Calculated properties

Compound, Symmetry, Case, Functional, Remark, Result
V_O near the interface of amorphous Al₂O₃ deposited on monolayer MoS₂, -, "2.1 Å into the amorphous Al2O3 from interface 1, total charge 0, reaction: the O vacancy + H2 → 2 H on its cations", HSE06+D3(BJ) + transition-state theory with a kT/h prefactor, one path at one site in one model; may include a change elsewhere in the stack; not checked against measurements, log10 of the zero-point-corrected forward rate per second (at 125 °C) 6.9; log10 of the zero-point-corrected forward rate per second (at 400 °C) 9.6; log10 of the zero-point-corrected reverse rate per second (at 125 °C) -5.5; log10 of the zero-point-corrected reverse rate per second (at 400 °C) 2.2
reaction Al(CH3)* + H* → Al* + CH4* on Al/Cu-terminated θ-CuAl2(101), -, -, harmonic transition-state theory on r²SCAN+rVV10//rev-vdW-DF2, the same calculation in rev-vdW-DF2 missed its lab check on barriers, "log10 of the forward rate constant in s⁻¹ (200 °C, per site at unit coverages) -5.8; log10 of the forward rate constant in s⁻¹ (300 °C, per site at unit coverages) -2.5; log10 of the forward rate constant in s⁻¹ (400 °C, per site at unit coverages) -0.2; log10 of the backward rate constant in s⁻¹ (300 °C, per site at unit coverages) -2.5"
α-cristobalite SiO2(101) with 4.9 single silanols per nm², -, "reaction Zn-O-H* + AlMe3 → Zn-O-AlMe2* + CH4 (next cycle's ligand exchange; following O-H* + ZnMe2 → O-ZnMe* + CH4 and then O-ZnMe* + H2O → O-Zn(OH)* + CH4; the grafted Zn is bonded to one O and one OH of the surface), 1.63 nm² cell", HSE06-D3(BJ)//r²SCAN+rVV10, -, "calculated gap of the thin slab with its surface states (before the step) 6.74 eV; highest occupied level of the slab (before the step, relative to vacuum) -8.38 eV; lowest unoccupied level of the slab (before the step, relative to vacuum) -1.64 eV; calculated gap of the thin slab with its surface states (at the transition state) 5.56 eV; calculated gap of the thin slab with its surface states (after the step, with any gaseous product gone) 5.42 eV; highest occupied level of the slab (after the step, with any gaseous product gone, relative to vacuum) -7.08 eV"
gaseous Mg(NEtMe)2⁺, -, "doublet, cation of: bis(ethylmethylamido)magnesium", ωB97X-D3(BJ), -, zero-point energy 5.966 eV
an extra O atom in amorphous Ru46W28N26, -, "mean over cells, without zero-point energy", PBEsol on rescaled r²SCAN geometries, not checked against measurements; leaves out a cell with no converged saddle; for H in metallic glasses such barriers are mostly above the measured ones; a learned potential made the glass, "activation energy of permeation (per atom, from triplet O2 gas) -0.11 eV"
amorphous oxide of In and Zn in the atomic ratio 1:2, -, "O atom (neighbours Zn at 1.90 Å (which has 5 O), Zn at 1.99 Å (5 O), In at 2.12 Å (6 O), In at 2.27 Å (5 O)), defect-free, quenched sample 7, 1 eV broadening, energy scale calibrated to ZnO's measured peak", r²SCAN with half a core hole, not checked against measurements; a learned potential made the glass, peak cross-section of the O K-edge absorption (1st of 4 peaks) 0.99 Mb; peak cross-section of the O K-edge absorption (2nd of 4 peaks) 1.04 Mb; peak cross-section of the O K-edge absorption (3rd of 4 peaks) 0.62 Mb; peak cross-section of the O K-edge absorption (4th of 4 peaks) 0.52 Mb
wurtzite GaN, "P6₃mc, no. 186", "complex formed by Ga-site Ca and a vacancy on the N sublattice, charge +1, spin 1/2, about Cs symmetry", r²SCAN on HSE06 geometries, -, net spin on all the Ca atoms 0.12 electrons; net spin on all the Ga atoms 0.53 electrons; net spin on all the N atoms 0.35 electrons
rock-salt MgO co-substituted on the Mg site by 2 Ti and 4 Li in 16 formula units, -, "lowest arrangement found, stress-free, space group C2/m, pseudocubic axes a ≤ b ≤ c", PBEsol, not checked against measurements, lattice constant a 4.179 Å; lattice constant b 4.179 Å; lattice constant c 4.196 Å; volume per formula unit 18.32 Å³; largest deviation of a cell angle from 90° 0.1 degrees
vacuum-separated ZrO₂ (101) slab containing 6 cation planes and constructed from the tetragonal structure (space group P42/nmc), -, "indexed on a 3.6 × 3.6 × 5.2 Å cell, with 2 H2O taken up on each face, doped with 2 Y for Zr and 1 O vacancy per 45 Å² cell, dopants in the second cation layer", LDA on r²SCAN+rVV10 geometries, the same calculation in r2SCAN+rVV10 missed its lab check; includes a lasting rearrangement of the host, segregation energy from the film's middle (negative if favorable) -0.307 eV per Y
protonolysis reaction Al(C₂H₅)(OH)₂(g) + H₂O(g) → Al(OH)₃(g) + C₂H₆(g), -, -, transition-state theory with Eckart tunneling on PW6B95-D3(BJ)//ωB97X-D3(BJ), the same calculation in ωB97M-V missed its lab check on rates, "log10 of the rate constant in cm³ molecule⁻¹ s⁻¹ (100 °C, high-pressure limit) -13.4; log10 of the rate constant in cm³ molecule⁻¹ s⁻¹ (200 °C, high-pressure limit) -13.4; log10 of the rate constant in cm³ molecule⁻¹ s⁻¹ (300 °C, high-pressure limit) -13.3; log10 of the rate constant in cm³ molecule⁻¹ s⁻¹ (400 °C, high-pressure limit) -13.2"
w-AlN, -, "complex formed by Al-site Li and Al-site Y, charge -2, atom: N with 2 Al at 1.78 Å, 1 Li at 2.03 Å and 1 Y at 2.08 Å, 2.0 Å from the defect", r2SCAN, -, Bader charge of N (ground state) -2.19 e; change in the Bader charge of N (from the perfect crystal) 0.21 e
alpha-GeSe, "Pnma, no. 62", Ge-site Pb, r²SCAN+rVV10, -, "distance from the Pb atom to its nearest neighbour, Se (charge 0) 2.84 Å; displacement of the Pb atom from the lattice site (charge 0) 0.31 Å"
O vacancy complexed with 2 H near the Al₂O₃/Ga-terminated GaAs(001) heterointerface, -, "0.1 Å into the amorphous Al2O3 from interface 1, the upper cation-terminated (001) face of GaAs against Al2O3", HSE06, one site in one model; includes a wider rearrangement of the stack; a lower structure may be missing; not checked against measurements, passivation reaction energy (negative if exothermic) exchanging atoms with H2 molecules (Fermi level at mid-gap of GaAs) 0.87 eV
TiTaN₂, "I4₁/amd, no. 141", "In interstitial, an ordered alloy", r2SCAN, not checked against measurements; it pushes an atom of Ti off its site, solution energy (against bulk In) 12.15 eV
amorphous Ga-Zn oxide (Ga:Zn = 1:2), -, "O atom (bonded to 1 Ga and 3 Zn; to 1 Ga and 2 Zn without the defect; 3.88 Å from the defect) at interstitial H (charge +1; as a hydroxyl; nearest metals Zn at 2.3 Å, Zn at 2.5 Å, Ga at 2.6 Å, Zn at 2.8 Å and Zn at 2.9 Å)", r2SCAN, such values missed their lab check; a learned potential made the glass, quadrupole coupling C_Q of ¹⁷O -2.57 MHz; field-gradient asymmetry η 0.25
a-InGaZnO (In:Ga:Zn = 1:3:6), -, "11 O atoms (those within 4 Å of the defect) at an O vacancy (charge +2; the missing O was bonded to 4 Zn; nearest metals Zn at 2.1 Å, Zn at 2.6 Å, Zn at 2.8 Å, Zn at 2.9 Å and Ga at 3.5 Å)", r2SCAN, "not checked against measurements; a learned potential made the glass; without the cell's charged background, about 0.2 eV higher per unit of positive charge", mean initial-state O 1s binding-energy shift (relative to the same atoms without the defect) 0.39 eV